Calculated properties

According to harmonic transition-state theory on optB88-vdW//rev-vdW-DF2, *O₃ → *O₂ + *O on PF₃*-precovered Ru(0001), 2.9 PF₃* nm⁻² (1.02 nm² surface supercell) (remark: the same calculation in rev-vdW-DF2 missed its lab check on clean surfaces' barriers; an adsorbed state may be short-lived; no saddle was found on the path) has a log10 of the backward rate constant in s⁻¹ (300 °C, per site at unit coverages) of -41.3.
According to harmonic transition-state theory on RPBE//rev-vdW-DF2, the surface reaction SiHCl₃* → SiHCl₂* + Cl* over Si-terminated NiSi₂(111) with a preadsorbed Cl density of 8.7 per nm² (1.15 nm² surface supercell) (remark: the surface itself rearranges; the layer rearranges into a higher form than its reference, and a lower one may exist; an adsorbed state may be short-lived; the barrier may be too high, as the path starts above the reactants' lowest state) has a log10 of the backward rate constant in s⁻¹ (300 °C, per site at unit coverages) of 3.6.
According to harmonic transition-state theory on r2SCAN+rVV10//rev-vdW-DF2, the reaction SiF2I2* → SiF2I* + I* on Si/Ti-terminated Ti5Si3(0001) (remark: the same calculation in rev-vdW-DF2 missed its lab check on barriers; run without spin, with rev-vdW-DF2's change with spin added; the program warned about an electronic state; it probably has a faster way to split) has a log10 of the backward rate constant in s⁻¹ (300 °C, per site at unit coverages) of -6.6 and a log10 of the reaction probability per collision from the gas (300 °C) of 0.0.
According to harmonic transition-state theory on r2SCAN+rVV10//rev-vdW-DF2, the dissociation of adsorbed SiH₂F₂ into adsorbed SiHF₂ and H on Ir(100) (remark: the same calculation in rev-vdW-DF2 missed its lab check on barriers; it probably has a faster way to split; no saddle, as the path falls straight to the products; a reactant or product has no intact minimum) has a log10 of the backward rate constant in s⁻¹ (300 °C, per site at unit coverages) of -4.9.
At the harmonic transition-state theory on rev-vdW-DF2 level, the elementary step MoF₆* → MoF₅* + F* on F-covered Mo(110) with 10.7 preadsorbed F atoms per nm² (1.12 nm² surface supercell) (remark: this method missed its lab check on clean surfaces' barriers; the layer rearranges into a higher form than its reference, and a lower one may exist; an adsorbed state may be short-lived; it may split as it lands; the layer has a lower arrangement that the search missed; DFT didn't follow the whole path) shows a log10 of the backward rate constant in s⁻¹ (300 °C, per site at unit coverages) of 0.4.
At the harmonic transition-state theory on rev-vdW-DF2 level, SiCl₄* dissociation into SiCl₃* and Cl* on Si-terminated Mo₃Si(110) with 11.8 preadsorbed N atoms per nm² (1.35 nm² surface supercell) (remark: this method missed its lab check on clean surfaces' barriers; the surface itself rearranges; the layer rearranges into a higher form than its reference, and a lower one may exist; the layer rearranges into a lower form than its reference; the layer has a lower arrangement that the search missed; counts from the reactant's rearranged layer; may include a further rebuilding of the surface) shows a log10 of the backward rate constant in s⁻¹ (300 °C, per site at unit coverages) of -6.9.
According to harmonic transition-state theory on RPBE//rev-vdW-DF2, the elementary step O₃* → O₂* + O* on O-covered Rh(211) with 7.5 preadsorbed O atoms per nm² (1.07 nm² surface supercell) (remark: an adsorbed state may be short-lived; the layer rearranges into a higher form than its reference, and a lower one may exist; no saddle, as the path falls straight to the products) has a log10 of the backward rate constant in s⁻¹ (300 °C, per site at unit coverages) of -5.7.
At the harmonic transition-state theory on RPBE//rev-vdW-DF2 level, bond scission CH₃* → CH₂* + H* on Ni/Si-terminated NiSi(111) bearing 5.2 coadsorbed CH₃ per nm² (1.16 nm² surface supercell) (remark: the layer rearranges into a higher form than its reference, and a lower one may exist) shows a log10 of the backward rate constant in s⁻¹ (300 °C, per site at unit coverages) of 9.7.
According to harmonic transition-state theory on optB88-vdW//rev-vdW-DF2, the elementary step Mo(NH₂)(CO)₃* → Mo(CO)₃* + NH₂* on the Mo/N termination of β-Mo₂N(001) (remark: the same calculation in rev-vdW-DF2 missed its lab check on barriers; a ligand is bound by another atom than usual) has a log10 of the backward rate constant in s⁻¹ (300 °C, per site at unit coverages) of 9.9.
According to harmonic transition-state theory on rev-vdW-DF2, SiH₃I(ads) → SiH₂I(ads) + H(ads) on clean Si-terminated ZrSi₂(021), axes c < a < b (remark: this method missed its lab check on barriers; a pose with a barely broken bond is lower) has a log10 of the backward rate constant in s⁻¹ (300 °C, per site at unit coverages) of 0.9.
At the harmonic transition-state theory on optB88-vdW//rev-vdW-DF2 level, the surface step NH₃* + O* → NH₂* + OH* on the Sc/Si-terminated (010) surface of ScSi, indexed with axes c < a < b (remark: the same calculation in rev-vdW-DF2 missed its lab check on barriers) shows a log10 of the backward rate constant in s⁻¹ (300 °C, per site at unit coverages) of 5.0.
At the harmonic transition-state theory on r2SCAN+rVV10//rev-vdW-DF2 level, H loss from Ta(NH₂)I₃* to give Ta(NH)I₃* and H* on the N-terminated (101̄1) facet of epsilon-TaN (remark: the same calculation in rev-vdW-DF2 missed its lab check on barriers; a pose with a barely broken bond is lower; the barrier may be far too high, as the path may not begin at the reactant's lowest pose; no saddle was found on the path; further bonds break past the saddle) shows a log10 of the backward rate constant in s⁻¹ (300 °C, per site at unit coverages) of 6.4.
At the harmonic transition-state theory on rev-vdW-DF2 level, Si₃H₈* → SiH₃SiH₂* + SiH₃* over CoSi(100) terminated by Co and Si, acac precoverage 2.6 nm⁻² (1.56 nm² cell, acac: acetylacetonate) (remark: this method missed its lab check on clean surfaces' barriers) shows a log10 of the backward rate constant in s⁻¹ (300 °C, per site at unit coverages) of 6.3 and a log10 of the reaction probability per collision from the gas (300 °C, if the layer doesn't block it) of -3.4.
At the harmonic transition-state theory on optB88-vdW//rev-vdW-DF2 level, the reaction SiH2Cl2* → SiH2Cl* + Cl* on Ru/Si-terminated CsCl-type RuSi(110) precovered with 6.2 CO per nm² (0.97 nm² cell) (remark: the same calculation in rev-vdW-DF2 missed its lab check on clean surfaces' barriers; the surface itself rearranges) shows a log10 of the backward rate constant in s⁻¹ (300 °C, per site at unit coverages) of 3.4.
According to harmonic transition-state theory on rev-vdW-DF2, the CH₃C(CH)CH* → CH₃C(C)CH* + H* step on a θ-CuAl₂(101) slab with mixed Al/Cu termination (remark: this method missed its lab check on barriers) has a log10 of the backward rate constant in s⁻¹ (300 °C, per site at unit coverages) of 4.2.
At the harmonic transition-state theory on rev-vdW-DF2 level, the reaction Ir(C2H4)2(Cp)* → Ir(cyclo[CCHCHCHCH])(C2H4)2* + H* on Si-terminated IrSi(011) (axes b < a < c) (remark: this method missed its lab check on barriers; an adsorbate's ring lies on the surface, and has nearly left its metal; the barrier may be far too high, as the path may not begin at the reactant's lowest pose) shows a log10 of the backward rate constant in s⁻¹ (300 °C, per site at unit coverages) of -4.6.
At the harmonic transition-state theory on optB88-vdW//rev-vdW-DF2 level, the decomposition of surface-bound SiH₃CH₃ to surface-bound SiH₂CH₃ and H on Si-terminated PtSi(011) (b < a < c) bearing an Si precoverage of 15.8 per nm² (1.58 nm² surface supercell) (remark: the same calculation in rev-vdW-DF2 missed its lab check on clean surfaces' barriers; the surface itself rearranges; the layer rearranges into a lower form than its reference; an adsorbed state may be short-lived; the search may have missed a lower arrangement of the layer) shows a log10 of the backward rate constant in s⁻¹ (300 °C, per site at unit coverages) of -6.8.
At the harmonic transition-state theory on r2SCAN+rVV10//rev-vdW-DF2 level, the reaction Ni(CO)* → Ni* + CO* on Ni-terminated δ-Ni2Si(100) (axes b < a < c) precovered with 15.3 Si per nm² (1.05 nm² surface supercell) (remark: the same calculation in rev-vdW-DF2 missed its lab check on clean surfaces' barriers; the surface itself rearranges; the barrier may be far too high, as the path may not begin at the reactant's lowest pose) shows a log10 of the backward rate constant in s⁻¹ (300 °C, per site at unit coverages) of 12.1.
According to harmonic transition-state theory on RPBE//rev-vdW-DF2, the breakup of the adsorbed ruthenium complex Ru(cyclo[CH₂CHCHCHCHCH])(CO)₃ into surface-bound Ru(CO)₃ and cyclo[CH₂CHCHCHCHCH] fragments on RuAl(110) terminated by aluminum and ruthenium (remark: an earlier saddle may be higher) has a log10 of the backward rate constant in s⁻¹ (300 °C, per site at unit coverages) of 5.7.
At the harmonic transition-state theory on rev-vdW-DF2 level, the reaction of adsorbed NH₃ with adsorbed oxygen to form adsorbed NH₂ and adsorbed OH on Al/Cu-terminated η2-CuAl(001), with cell axes ordered b < c < a (remark: this method missed its lab check on barriers) shows a log10 of the backward rate constant in s⁻¹ (300 °C, per site at unit coverages) of 10.8.
According to harmonic transition-state theory on RPBE//rev-vdW-DF2, the reaction SiH2I2* → SiH2I* + I* on Si-terminated MnP-type RhSi(011) (axes b < a < c) precovered with 8.8 Cl per nm² (1.58 nm² cell) (remark: a lower path may have been missed) has a log10 of the backward rate constant in s⁻¹ (300 °C, per site at unit coverages) of 1.3.
According to harmonic transition-state theory on r2SCAN+rVV10//rev-vdW-DF2, the reaction SiH2I2* → SiH2I* + I* on Si-terminated CoSi2(111) precovered with 2.7 Me-amd per nm² (1.49 nm² cell, Me-amd: N,N'-dimethylacetamidinate) (remark: the same calculation in rev-vdW-DF2 missed its lab check on clean surfaces' barriers; the layer rearranges into a lower form than its reference; an adsorbed state may be short-lived; the layer has a lower arrangement that the search missed; the barrier may be too low, as DFT didn't follow the whole path) has a log10 of the backward rate constant in s⁻¹ (300 °C, per site at unit coverages) of -3.0.
At the harmonic transition-state theory on rev-vdW-DF2 level, the reaction Si3H8* + F* → SiH3SiH2SiH2* + HF* on Si-terminated tetragonal MoSi2(112) precovered with 14.5 F per nm² (1.24 nm² cell) (remark: this method missed its lab check on clean surfaces' barriers; the surface itself rearranges; an adsorbed state may be short-lived; the layer rearranges into a higher form than its reference, and a lower one may exist; the layer has a lower arrangement that the search missed; the barrier may be far too high, as the path may not begin at the reactant's lowest pose; may include a further rebuilding of the surface) shows a log10 of the backward rate constant in s⁻¹ (300 °C, per site at unit coverages) of -5.5.
At the harmonic transition-state theory on RPBE//rev-vdW-DF2 level, the reaction CH3OH* + F* → CH3O* + HF* on Pt(111) shows a log10 of the backward rate constant in s⁻¹ (300 °C, per site at unit coverages) of 12.3.